First-principles data

4H-silicon carbide (P63mc, #186), carbon-on-silicon antisite defect next to fluorine on the carbon site (CSi–FC), 4H polytype, charge +2, spin 1/2, on the hexagonal site of Si and the quasi-cubic site of C, about Cs symmetry, nucleus: C with 1 C at 1.57 Å and 3 Si at 1.92 to 1.97 Å, 1.57 Å from the atom with the most spin
functional: PBEsol on HSE06 geometries
carbon-13 contact hyperfine coupling: -14.4 MHz
dipolar part of the ¹³C hyperfine interaction, (A∥ − A_iso)/2: -1.17 MHz
local spin population from Voronoi analysis: 0.017 electrons

(101)-oriented alpha-cristobalite SiO2 with a silanol number of 4.9 OH/nm2 (all single silanols), reaction O-SiHCl(OH)* + H2O → O-SiH(OH)2* + HCl (co-reactant's ligand exchange; following O-H* + SiHCl3 → O-SiHCl2* + HCl and then O-SiHCl2* + H2O → O-SiHCl(OH)* + HCl; the grafted Si is bonded to one O of the surface), in-plane supercell area of 1.63 nm²
functional: r2SCAN+rVV10
remark: not checked against measurements
reactant adsorption energy (negative if bound): -0.77 eV
E(separated products) − E(separated reactants): 0.02 eV
reaction energy from separated reactants to separated products at the most favorable site found: -0.22 eV
energy of reaction with all products still adsorbed, relative to the isolated reactants: -0.44 eV
desorption energy E_des of the gaseous product: 0.46 eV

amorphous indium-zinc oxide (1:5 In:Zn), O vacancy holding one H (charge 0; as H on metal; the missing O was bonded to 3 In; nearest metals In at 2.1 Å, In at 2.2 Å, In at 2.8 Å, In at 3.5 Å and Zn at 3.6 Å)
functional: HSE06
remark: not checked against measurements; a learned potential made the glass; it may ionize in a larger cell
excess energy over the mean of the next higher and next lower charge states (positive means never the ground state): 0.41 eV

aqueous Si-O scission with HF2⁻ as the etching species (SiF3-OSiH3 cluster for SiO2), cluster-continuum, 1 added explicit waters, etchant at 1 M, addition–elimination via an adduct
functional: DLPNO-CCSD(T)/CBS//B3LYP-D4 plus ωB97M-V/SMD solvation
remark: this method missed its lab check; no saddle was found, so a constrained structure stands in for it; with so few waters the separated reactants lie too high, so the etchant seems too reactive
first transition-state free energy with respect to infinitely separated reactants (silicon–fluorine bond formation and hydrogen transfer, 25 °C): 30.6 kJ mol⁻¹